DFT results

formula	space group	case	functional	remark	result
hydroxylated wurtzite ZnO(0001), OH_br density = 5.6 nm⁻² (br = bridging)	-	reaction O-SnMe(NMe2)2* + H2O → O-SnMe(NMe2)(OH)* + HNMe2 (co-reactant's ligand exchange; following O-H* + SnMe(NMe2)3 → O-SnMe(NMe2)2* + HNMe2; the grafted Sn is bonded to one O and one OH of the surface), 1.08 nm² cell	r²SCAN+rVV10	not checked against measurements; the polar slab has an unscreened field; the reference surface relaxed to a lower form; the surface rearranged as it relaxed	adsorption energy before reaction (negative if bound) -1.34 eV; reaction energy (from the separated reactants to the separated products) -0.78 eV; reaction energy (from the separated reactants to the adsorbed products, before desorption) -1.32 eV; desorption energy of the gaseous product 0.54 eV
fluorine interstitial in the subsurface region of NiSi2(111) (Si-terminated)	-	the most weakly bound atom of an adsorbed layer of 9.8 F atoms/nm² (5 per cell), with the others left on the surface, most stable site up to 2.58 Å deep	rev-vdW-DF2	-	vibrational frequency of F in the fixed host (lowest of three modes) 148 cm⁻¹; vibrational frequency of F in the fixed host (middle of three modes) 247 cm⁻¹; vibrational frequency of F in the fixed host (highest of three modes) 499 cm⁻¹
transition state of the gas-phase protolysis Ni(CH2CHCH2)Cp + CH3CH(CH3)OH → Ni(CH3CH(CH3)O)Cp + CH3CHCH2	-	singlet path	ωB97X-D3(BJ)	spin-contaminated	H-C distance (forming bond) 1.36 Å; H-C Mayer bond order (forming bond) 0.55
Al4Sb3As	P-43m, No. 215	C-for-Sb substitution (C_Sb), an ordered alloy	HSE	not checked against measurements	highest stable charge 0.00 e; lowest stable charge -1 e
p(2×2) asymmetric-dimer reconstruction of clean Si(100)	-	Cl atom (in Cl3Mo; bonded to Mo) of reacted MoCl5 (split into Cl3Mo (on Si) and 2 × Cl (on Si)), coverage 0.85 per nm²	r²SCAN ΔSCF on r²SCAN+rVV10 geometries	its lab check passed, but had no case like this; other products may be lower	core-level Cl 2p3/2 binding energy (from the vacuum level of the adsorbate-free surface, calibrated to one measured line) 202.93 eV
m-HfO2	-	Ba-for-Hf substitution complexed with a F interstitial (Ba_Hf–F_i), charge 0, spin 1/2, about C1 symmetry, nucleus: O with 1 O at 1.45 Å, 2 Hf at 2.09 to 2.77 Å and 1 Ba at 2.70 Å, part of the defect, 4.78 Å from the atom with the most spin	PBEsol on HSE06 geometries	a lower, rearranged state exists	isotropic ¹⁷O hyperfine coupling a -1.12 MHz; axial ¹⁷O hyperfine coupling b (A∥ = a + 2b) -4.33 MHz; quadrupole coupling eQVzz/h of ¹⁷O -18.8 MHz; net spin on the atom (in its Voronoi cell) 0.025 electrons
F-43m InP containing 3.1×10²⁰ cm⁻³ of Sn_P defects (1.56% of P sites)	-	periodic array of neutral dopants, at the undoped r2SCAN+rVV10 lattice, no spin-orbit coupling	TASK on r²SCAN geometries	not checked against measurements; its carriers are neither clearly free nor bound	shift of the conduction band edge on doping (aligned at the host's cores) 0.029 eV; spectral weight kept by the conduction band edge 97 %; share of the conduction band edge on Sn 0.3 %; spin splitting of the conduction band edge (minority minus majority) 0.006 eV
pristine Mo(110)	-	C atom (in C4H11NSi; bonded to 2 H and C, and to 3 Mo of the surface) of reacted SiH3(NEt2) (split into C4H11NSi (on Mo) and 2 × H (on Mo)), coverage 0.89 per nm²	RPBE ΔSCF on r²SCAN+rVV10 geometries	not checked against measurements; other products may be lower	core-level C 1s binding-energy shift (relative to C bonded to 3 H and C in gaseous SiH3(NEt2), after adding the adsorbate-free surface's work function) -1.46 eV
In2O3 in the amorphous phase	-	In atom (bonded to 5 O; 2.84 Å from the defect) at interstitial H (charge +1; as a hydroxyl; nearest metals In at 2.4 Å, In at 2.7 Å, In at 2.7 Å, In at 2.8 Å and In at 2.8 Å)	r²SCAN	such values missed their lab check, which had only other elements; a learned potential made the glass	quadrupole coupling C_Q of ¹¹⁵In 184 MHz; field-gradient asymmetry η 0.38
otherwise H-covered Ge(110)	-	reaction F* + H* → HF(g) (recombinative desorption) at two top atoms that face each other across a trough (Ge-F and Ge-H), 1.36 nm² cell	RPBE//r²SCAN+rVV10	not checked against measurements	reaction energy (to the separated products) 1.61 eV; reaction energy (to the adsorbed products, before desorption) 1.57 eV; desorption energy of the gaseous product 0.04 eV
Si3N4/Si(001) interface with a nearby nitrogen vacancy	-	0.5 Å into the Si from interface 2, total charge +1, reaction: among the atoms of the N vacancy + H2, a step that breaks Si-Si and H-H and forms Si-H, Si-H and Si-H	HISS + transition-state theory with a kT/h prefactor	one path at one site in one model; a more direct path may be much lower; not checked against measurements	log10 of the zero-point-corrected forward rate per second (at 125 °C) 7.8; log10 of the zero-point-corrected forward rate per second (at 400 °C) 10.1; log10 of the zero-point-corrected reverse rate per second (at 125 °C) -7.5; log10 of the zero-point-corrected reverse rate per second (at 400 °C) 1.1
alpha-quartz SiO2	P3221	Ir on Si's site, charge -1, spin 1, about C2 symmetry, nucleus: O with 2 Si at 1.59 to 1.61 Å, 4.35 Å from the atom with the most spin, mean of 2 alike	DD-PBE0 on HSE06 geometries	-	isotropic ¹⁷O hyperfine coupling a -0.40 MHz; axial ¹⁷O hyperfine coupling b (A∥ = a + 2b) -0.15 MHz; quadrupole coupling eQVzz/h of ¹⁷O -5.37 MHz; net spin on the atom (in its Voronoi cell) 0.001 electrons
bare β-Si3N4 (0001) surface	-	N atom (bonded to 2 C and Ti) of intact adsorbed Ti(NMe2)4, coverage 0.67 per nm²	r²SCAN+rVV10	the surface is metastable, as it has a lower form; at best metastable, as a reacted form is lower	shortest bond length N-C 1.44 Å; longest bond length N-C 1.45 Å; bond length N-Ti 1.90 Å; height above the adsorbate-free surface's top heavy atom 3.8 Å
wurtzite InN	P6_3mc, No. 186	Ta-for-In substitution (Ta_In), charge +2	r²SCAN + T-matrix	not checked against measurements; the defect's scattering is probably a little low; a charged defect's resonance can depend on the cell's size	lowest resonant phonon-scattering frequency (sharp or broad, from the scattering phase shifts) 5.6 THz
hydroxylated monoclinic ZrO2(001) surface (7.5 bridging OH/nm²)	-	C atom (in C12H29N3Ta; bonded to N and 3 C) of the adsorbed product of the step O-H* + Ta(NtBu)(NEt2)3 → O-Ta(NtBu)(NEt2)2* + HNEt2, coverage 0.93 per nm²	HSE06 ΔSCF on r²SCAN+rVV10 geometries	its lab check passed, but had no case like this; the product may have lower forms	core-level C 1s binding energy (from the vacuum level of the adsorbate-free surface, calibrated to one measured line) 290.60 eV
Mo3Si	Pm-3n, No. 223	Zn_i migration	optB86b-vdW on r²SCAN geometries	not checked against measurements	migration barrier (in all three dimensions) 1.06 eV; solution energy at the highest saddle (against bulk Zn) 6.86 eV
amorphous ternary oxide containing indium and gallium in a mole ratio of 1 to 1	-	H atom (neighbours Ga at 1.60 Å (which has 3 O); nearest O at 2.67 and 2.68 Å) at an O vacancy holding one H (charge 0; as H on metal; the missing O was bonded to 1 In and 2 Ga; nearest metals Ga at 2.0 Å, Ga at 2.3 Å, In at 2.4 Å, In at 2.7 Å and In at 3.5 Å)	LAK on r²SCAN geometries	a learned potential made the glass; this form is never the stable one in HSE06	net s spin on the atom (in its PAW sphere) 0.012 electrons
HfO2 + 3.12 at.% La + 3.12 at.% V (cation basis), orthorhombic Pbca, antipolar	-	stress-free, one quasi-random Hf30LaVO64 cell	r²SCAN	not checked against measurements	energy relative to the polar Pca21 phase -8.5 meV per formula unit
dissociation of adsorbed NH3 into adsorbed NH2 and H on F-precovered Ru(0001) (11.8 F atoms per nm²)	-	1.02 nm² cell	optB88-vdW//rev-vdW-DF2	not checked against measurements	reaction energy (each species adsorbed separately) 1.81 eV
wurtzite AlN	P63mc	C on N's site next to Ca on Al's site, charge +1, spin 1/2, about Cs symmetry, nucleus: Al with 3 N at 1.87 Å and 1 C at 1.97 Å, 3.3 Å from the atom with the most spin	DD-PBE0 on HSE06 geometries	this charge is never the stable one	quadrupole coupling eQVzz/h of ²⁷Al 4.04 MHz; net spin on the atom (in its Voronoi cell) 0.000 electrons
bare Cu(111) surface	-	band of the skeletal bend at CH bonded to two C (mixed with the skeletal bend at CH bonded to two C and Cu; skeletal bend at C bonded to two C and N; the highest in wavenumber of 5 such; one mode per cell) at the reacting site after the step aniline → NHPh* + H* (aniline dissociates at a bond to H), 0.9 nm² cell	r²SCAN+rVV10	not checked against measurements; the product may have lower forms	infrared intensity (per cell, field normal to the surface) 0.1 km/mol
CH2CHCHCH2 adsorbed on Ir(100)	-	-	detailed balance with unit sticking on RPBE//rev-vdW-DF2	the same calculation in rev-vdW-DF2 missed its lab check on binding energies	log10 of the desorption rate constant in s⁻¹ (200 °C) 0.5; log10 of the desorption rate constant in s⁻¹ (300 °C) 3.6; log10 of the desorption rate constant in s⁻¹ (400 °C) 5.8
1,3-cyclohexadiene/Pt(111) adsorption system	-	chd: 1,3-cyclohexadiene	rev-vdW-DF2	this method missed its lab check	adsorption energy (negative if bound) -2.43 eV; formation energy (against CH4(g) and H2(g)) 4.12 eV
amorphous HfO2/monolayer WSe2 stack	-	Hf atom (bonded to 6 O at 1.97 to 2.25 Å and 1 F at 2.13 Å; bonded to the added F; 2.3 Å into the amorphous HfO2 from the interface) at an O dangling bond (backed by two Hf) with F in place of the O (charge 0; 1.4 Å into the amorphous HfO2 from the interface) in a stack	HSE06 ΔSCF on HSE06+D3(BJ) geometries	atoms' shifts narrowly missed their lab check; one small model of the interface; the frozen core made Hf's shifts 21% too large in test molecules	core-level Hf 4f binding-energy shift (relative to the same atom without the defect) 0.15 eV